With r²SCAN+U, we obtain for trigonal Ba1 Bi1 O6 Pu1 [P-31c, trigonal] a Pu 6d electron count per atom (filled states) of 1.6, an occupied Pu 6d band centre relative to the VBM of -3.18 eV, a Pu 5f electron count per atom (filled states) of 4.7, an occupied Pu 5f band centre relative to the VBM of -1.67 eV, an O 2p electron count per atom (filled states) of 4.7 and an occupied O 2p band centre relative to the VBM of -1.93 eV.

Calculations on Hf2NbSn [P4/mmm] with r2SCAN yield a Hf 5d electron count per atom (filled states) of 3.0, an E<sub>F</sub>-referenced center of mass of the occupied Hf 5d partial DOS of -1.75 eV, a Nb 4d electron count per atom (filled states) of 4.5, an E<sub>F</sub>-referenced center of mass of the occupied Nb 4d partial DOS of -1.28 eV, a Sn 5s electron count per atom (filled states) of 1.2 and an E<sub>F</sub>-referenced center of mass of the occupied Sn 5s partial DOS of -8.33 eV.

Calculations on hexagonal Al5 Ba1 Sn1 Sr4 [P-6m2, hexagonal] with r2SCAN yield a Sn 5p electron count per atom (filled states) of 4.1 and an E<sub>F</sub>-referenced center of mass of the occupied Sn 5p partial DOS of -1.07 eV.

Calculations on Pd3PtSb [C2/m] with r2SCAN yield a Pd 4d electron count per atom (filled states) of 9.4, an E<sub>F</sub>-referenced center of mass of the occupied Pd 4d partial DOS of -2.74 eV, a Pt 5d electron count per atom (filled states) of 9.1, an E<sub>F</sub>-referenced center of mass of the occupied Pt 5d partial DOS of -3.08 eV, a Sb 5s electron count per atom (filled states) of 1.5 and an E<sub>F</sub>-referenced center of mass of the occupied Sb 5s partial DOS of -10.33 eV.

Calculations on triclinic C<sub>4</sub>H<sub>10</sub>N<sub>4</sub>Na<sub>2</sub>O<sub>7</sub> [P-1, triclinic] with r²SCAN+rVV10 yield a H 1s electron count per atom (filled states) of 0.5 and an occupied H 1s band centre relative to the VBM of -5.71 eV.

Calculations on monoclinic Al3 Mo2 V4 [C2/m, monoclinic] with r2SCAN yield a V 3d electron count per atom (filled states) of 3.9, an E<sub>F</sub>-referenced center of mass of the occupied V 3d partial DOS of -1.47 eV, a Mo 4d electron count per atom (filled states) of 5.4, an E<sub>F</sub>-referenced center of mass of the occupied Mo 4d partial DOS of -2.25 eV, an Al 3p electron count per atom (filled states) of 2.3 and an E<sub>F</sub>-referenced center of mass of the occupied Al 3p partial DOS of -2.98 eV.

Calculations on hexagonal Sc6 Te2 W1 [P-62m, hexagonal] with r2SCAN yield a Te 5p electron count per atom (filled states) of 4.6 and an E<sub>F</sub>-referenced center of mass of the occupied Te 5p partial DOS of -4.74 eV.

Calculations on trigonal Br6 Li2 Th1 [P-31m, trigonal] with r²SCAN+rVV10 yield a Th 6d electron count per atom (filled states) of 2.1, a Th 5f electron count per atom (filled states) of 0.6, an occupied Th 5f band centre relative to the VBM of -0.67 eV, a Br 4p electron count per atom (filled states) of 5.4 and an occupied Br 4p band centre relative to the VBM of -1.11 eV.

Calculations on TlZnScF6 [Imma] with r2SCAN yield a Sc 3d electron count per atom (filled states) of 1.0, an occupied Sc 3d band centre relative to the VBM of -3.49 eV, a F 2p electron count per atom (filled states) of 5.7 and an occupied F 2p band centre relative to the VBM of -2.76 eV.

With r2SCAN, we obtain for rhombohedral Ge1 Sc2 Se1 [R-3m, rhombohedral] a Se 4p electron count per atom (filled states) of 4.8 and an E<sub>F</sub>-referenced center of mass of the occupied Se 4p partial DOS of -4.20 eV.

With r2SCAN, we obtain for hexagonal Au1 Ir1 Pd1 Zn3 Zr3 [P-6, hexagonal] an Au 5d electron count per atom (filled states) of 9.6, an E<sub>F</sub>-referenced center of mass of the occupied Au 5d partial DOS of -5.29 eV, a Zn 3d electron count per atom (filled states) of 9.9 and an E<sub>F</sub>-referenced center of mass of the occupied Zn 3d partial DOS of -7.32 eV.

Calculations on trigonal H6 Ir1 Pb1 Rb1 [P3m1, trigonal] with r2SCAN yield a Rb 4p electron count per atom (filled states) of 6.0, an occupied Rb 4p band centre relative to the VBM of -10.46 eV, an Ir 5d electron count per atom (filled states) of 8.0, an occupied Ir 5d band centre relative to the VBM of -2.18 eV, a Pb 6s electron count per atom (filled states) of 1.9 and an occupied Pb 6s band centre relative to the VBM of -6.66 eV.

With r2SCAN, we obtain for monoclinic Pt1 Rh2 Sn4 [C2/m, monoclinic] a Sn 5p electron count per atom (filled states) of 2.4 and an E<sub>F</sub>-referenced center of mass of the occupied Sn 5p partial DOS of -3.28 eV.

Calculations on monoclinic Al1 Ba2 O5 Y1 [P2<sub>1</sub>/c, monoclinic] with r2SCAN yield an O 2p electron count per atom (filled states) of 5.2 and an occupied O 2p band centre relative to the VBM of -1.35 eV.

With r2SCAN, we obtain for cubic Cu1 Sc1 Zn1 Zr1 [F-43m, cubic] a Sc 3d electron count per atom (filled states) of 2.0, an E<sub>F</sub>-referenced center of mass of the occupied Sc 3d partial DOS of -1.67 eV, a Zr 4d electron count per atom (filled states) of 3.5, an E<sub>F</sub>-referenced center of mass of the occupied Zr 4d partial DOS of -1.71 eV, a Cu 3d electron count per atom (filled states) of 9.7 and an E<sub>F</sub>-referenced center of mass of the occupied Cu 3d partial DOS of -3.17 eV.

With r²SCAN+rVV10, we obtain for monoclinic Ag2 Br2 Cl1 Rb1 [P2<sub>1</sub>/m, monoclinic] a Cl 3p electron count per atom (filled states) of 5.7 and an occupied Cl 3p band centre relative to the VBM of -1.95 eV.